Simulation summary

Compound, Space group, Case, Theory, Calculated band gap [eV]
Ca₂SiTe₄, "Cmmm, No. 65", -, r²SCAN-L, 0.00
Mg3HgZn2S6, P1, Cm order with 40% unlike pairs, GW (G0W0@r²SCAN), 3.23